DFT results

Compound & Space group & Functional & Remark & Excess enthalpy over a mechanical mixture of Fm-3m ScN and Fm-3m AlN [meV per atom] \\
\hline
ScAlN2 & P4/mmm & r²SCAN & doubtful: it includes the strain energy of another functional's geometry & 218.8 \\
ScAl$_3$N$_4$ & Pm-3m, no. 221 & GGA-PBE & doubtful: it includes the strain energy of another functional's geometry & 151.4 \\